Computed values

amorphous InGaZnO4, O atom (bonded to 1 In, 2 Ga and 1 Zn; 2.74 Å from the defect) at an O vacancy (charge +2; the missing O was bonded to 2 In and 2 Ga; nearest metals Ga at 2.2 Å, In at 2.3 Å, Ga at 2.3 Å, In at 2.7 Å and Zn at 3.0 Å) | r2SCAN meta-GGA (remark: such values missed their lab check; a learned potential made the glass; includes a lasting rearrangement of the glass) | C_Q(¹⁷O): -3.38 MHz | electric-field-gradient (EFG) asymmetry η: 0.86